DFT results

formula; symmetry; case; functional; remark; result
CdS2Te2Zn3; P-4m2; ε_biax = +0.8% in the (001) plane; DFT (PBE); doubtful; hole conductivity effective mass (directional harmonic mean) 0.218 m₀
W4Se5Te3; P3m1; -; PBE+D3(BJ); -; hole conductivity effective mass (directional harmonic mean) 1.059 m₀
BrLaS4Sc2; P4/mmm; -; DFT (PBE); -; "hole conductivity effective mass (directional harmonic mean) 0.623 m₀; modulus of rigidity (Hill average) 15.31 GPa; VRH Young's modulus 41.99 GPa; elastic stiffness constant C11 87.50 GPa; elastic stiffness constant C12 58.59 GPa"
BaLi2O7Ta2; I4/mmm; -; DFT (r2SCAN); -; hole conductivity effective mass (directional harmonic mean) 1.446 m₀
Ca2ClF3; R3m; -; DFT (PBEsol); doubtful; hole conductivity effective mass (directional harmonic mean) 1.931 m₀
Ge2SSe3Sn2; Pm; -; r2SCAN+rVV10; -; hole conductivity effective mass (directional harmonic mean) 0.572 m₀
Mo2SSeTe2; Cm; shear strain of +2.25% between the [100] and [010] directions; rVV10; -; "hole conductivity effective mass (directional harmonic mean) 1.454 m₀; strain energy per atom 0.620 meV atom⁻¹; tangential stress 0.374 GPa"
In3AlO6; R3; -; DFT (PBE); doubtful; hole conductivity effective mass (directional harmonic mean) 2.704 m₀
Br2Pb; -; freestanding sheet; DFT (PBE); doubtful; hole conductivity effective mass (directional harmonic mean) 2.414 m₀
OS3Zn4; Cm; ε_biax = +2.4% in the (010) plane; PBEsol+D3; -; "hole conductivity effective mass (directional harmonic mean) 0.359 m₀; strain energy per atom 8.980 meV atom⁻¹; average in-plane stress (σ_xx + σ_yy)/2 (tensile > 0) 3.462 GPa"
PbAl2O4; Cc; on the lattice of PbGa2O4; DFT (PBE); -; hole conductivity effective mass (directional harmonic mean) 2.151 m₀
CdHgBe2S4; P3m1; -; DFT (PBE); -; "hole conductivity effective mass (directional harmonic mean) 0.558 m₀; modulus of rigidity (Hill average) 27.55 GPa; VRH Young's modulus 72.20 GPa; elastic stiffness constant C11 86.41 GPa; elastic stiffness constant C12 42.36 GPa"
GeSi13; R3m; -; GFN1-xTB (tight binding); -; hole conductivity effective mass (directional harmonic mean) 0.292 m₀
Mg4O8SiSn; P3m1; -; DFT (PBEsol); doubtful; hole conductivity effective mass (directional harmonic mean) 3.390 m₀
Ge6Si5Sn; Pm; uniaxial [100] strain of -1.6%; GFN1-xTB (tight binding); -; "hole conductivity effective mass (directional harmonic mean) 0.173 m₀; strain energy per atom 1.812 meV atom⁻¹; uniaxial stress (tension positive) -1.516 GPa"
HfO4Ti; P-4m2; in the HfSnO4 lattice; DFT (PBE); -; hole conductivity effective mass (directional harmonic mean) 1.543 m₀
Bi2CdS4; I-42d; -; DFT (PBE); -; hole conductivity effective mass (directional harmonic mean) 0.719 m₀
Al3La2LuO9; Cmmm; under 6 GPa pressure; LAK; -; hole conductivity effective mass (directional harmonic mean) 0.889 m₀
Mo3S3Te5W; Pm; under 1 GPa pressure; DFT (LDA); -; hole conductivity effective mass (directional harmonic mean) 2.003 m₀
I6K3Lu; Fm-3m; -; r2SCAN+rVV10; doubtful; hole conductivity effective mass (directional harmonic mean) 1.311 m₀
Li2NaO2Rb; Pmn21; uniaxial [001] strain of -1.2%; DFT (r2SCAN); -; hole conductivity effective mass (directional harmonic mean) 2.148 m₀
HfO4Si; Cmmm; -; PBEsol+U; -; hole conductivity effective mass (directional harmonic mean) 1.646 m₀
Sc5In2N7; C2/m; -1.5% biaxial strain in the (001) plane; DFT (PBEsol); doubtful; hole conductivity effective mass (directional harmonic mean) 0.487 m₀
CdMgO3Zn; P3m1; ε_biax = -1% in the (11-20) plane; DFT (r2SCAN); doubtful; hole conductivity effective mass (directional harmonic mean) 1.106 m₀
Ge3Si3N8; P31c; +2% biaxial strain in the (0001) plane; DFT (PBEsol); -; "hole conductivity effective mass (directional harmonic mean) 1.301 m₀; strain energy per atom 11.28 meV atom⁻¹; average in-plane stress (σ_xx + σ_yy)/2 (tensile > 0) 7.974 GPa"
InGaAl2O6; Cm; +3% biaxial strain in the (100) plane; PBE+D3(BJ); doubtful; hole conductivity effective mass (directional harmonic mean) 3.135 m₀
KLiBi2O6; R3; on the lattice of KLiNb2O6; DFT (PBE); doubtful; hole conductivity effective mass (directional harmonic mean) 2.432 m₀
CdZnSe2; P-4m2; +1% biaxial strain in the (001) plane; DFT (r2SCAN); -; "hole conductivity effective mass (directional harmonic mean) 0.259 m₀; strain energy per atom 0.575 meV atom⁻¹; average in-plane stress (σ_xx + σ_yy)/2 (tensile > 0) 0.538 GPa"
wurtzite MgTe; P63mc; ε_biax = +0.5% in the (0001) plane; DFT (r2SCAN); -; "hole conductivity effective mass (directional harmonic mean) 0.510 m₀; strain energy per atom 0.331 meV atom⁻¹; average in-plane stress (σ_xx + σ_yy)/2 (tensile > 0) 0.336 GPa"
AlAs2In3P2; Cm; -; DFT (PBEsol); -; hole conductivity effective mass (directional harmonic mean) 0.108 m₀
Ge4SSe3; Pm; -1.6% biaxial strain in the (001) plane; rev-vdW-DF2; -; "hole conductivity effective mass (directional harmonic mean) 0.331 m₀; strain energy per atom 4.002 meV atom⁻¹; average in-plane stress (σ_xx + σ_yy)/2 (tensile > 0) -1.719 GPa"
CdMgO6Sn2; R3; ε_biax = -1% in the (0001) plane; DFT (PBEsol); -; "hole conductivity effective mass (directional harmonic mean) 2.086 m₀; strain energy per atom 2.755 meV atom⁻¹; average in-plane stress (σ_xx + σ_yy)/2 (tensile > 0) -3.429 GPa"